1. MoCuAl₁₀ (space group No. 2): DFT-PBEsol D(E) averaged from about 0.4 eV below to about 0.4 eV above E_F 0.496 states/eV per atom
2. Cu2C3S3 (space group P-1): r²SCAN+SOC D(E) averaged from about 0.4 eV below to about 0.4 eV above E_F 0.201 states/eV per atom
3. Sc₂ZrPd₃ (space group No. 123), neutral Pd vacancy (8-fold site), calculated in a cell of 24 atoms: N12 D(E) averaged from about 0.4 eV below to about 0.4 eV above E_F 1.011 states/eV per atom
4. Sr₃MgAl₈ (space group No. 160), Tl at the Al position (site 2 of 4), site fraction 1/32: HISS D(E) averaged from about 0.4 eV below to about 0.4 eV above E_F 0.451 states/eV per atom
5. MgPd₃In₃ (space group No. 166): DFT-HSE06 D(E) averaged from about 0.4 eV below to about 0.4 eV above E_F 0.334 states/eV per atom
6. Y₆RuRh₅ (space group No. 65): DFT-PBEsol D(E) averaged from about 0.4 eV below to about 0.4 eV above E_F 0.417 states/eV per atom, G_H 43.45 GPa, polycrystalline Young's modulus (Hill) 116.6 GPa, ν_VRH 0.342, polycrystalline longitudinal sound velocity 4.682 km/s, polycrystalline shear wave velocity 2.295 km/s
7. Nb₃WV₂C₆ (space group No. 6), Mo at the Nb position (site 3 of 3), site fraction 1/6: DFT-PBEsol D(E) averaged from about 0.4 eV below to about 0.4 eV above E_F 0.457 states/eV per atom
8. La₂NbIr₄Ge₃ (space group No. 115), neutral Ge vacancy (4-fold site), calculated in a cell of 30 atoms: DFT-r2SCAN D(E) averaged from about 0.4 eV below to about 0.4 eV above E_F 0.603 states/eV per atom
9. Fe₂CoNi (space group No. 8), neutral Fe on the Ni site, calculated in a cell of 36 atoms: optPBE-vdW D(E) averaged from about 0.4 eV below to about 0.4 eV above E_F 1.240 states/eV per atom, spin polarisation near the Fermi level -41.22 %, net magnetic moment of the simulation cell (spin only) 67.11 μ_B, largest on-site spin moment 2.673 μ_B
10. Sc₅S₇ (space group No. 12): DFT-r2SCAN D(E) averaged from about 0.4 eV below to about 0.4 eV above E_F 0.241 states/eV per atom
11. PdNiGe (space group P4/nmm), As substituting for Pd, 1 in 8: DFT-r2SCAN D(E) averaged from about 0.4 eV below to about 0.4 eV above E_F 0.336 states/eV per atom
12. Co₅PdNi₆ (space group No. 65), neutral Co vacancy (site 2 of 3), calculated in a cell of 36 atoms: DFT-r2SCAN D(E) averaged from about 0.4 eV below to about 0.4 eV above E_F 0.878 states/eV per atom, spin polarisation near the Fermi level -69.90 %, net magnetic moment of the simulation cell (spin only) 40.86 μ_B, largest on-site spin moment 2.104 μ_B
13. Rh₄PtAl₅ (space group No. 123): HSE12s D(E) averaged from about 0.4 eV below to about 0.4 eV above E_F 0.225 states/eV per atom
14. CoPt₃Se₈ (space group No. 166): BEEF-vdW D(E) averaged from about 0.4 eV below to about 0.4 eV above E_F 0.408 states/eV per atom
15. La₃Pd (space group No. 63), neutral La vacancy (15-fold site), calculated in a cell of 24 atoms: DFT-PBEsol D(E) averaged from about 0.4 eV below to about 0.4 eV above E_F 1.324 states/eV per atom
16. MnFe4Al3 (space group P4/mmm), Cd substituting for Al (8-fold site), 1 in 12: DFT (LDA) D(E) averaged from about 0.4 eV below to about 0.4 eV above E_F 1.183 states/eV per atom, spin polarisation near the Fermi level -13.43 %, net magnetic moment of the simulation cell (spin only) 19.69 μ_B, largest on-site spin moment 1.486 μ_B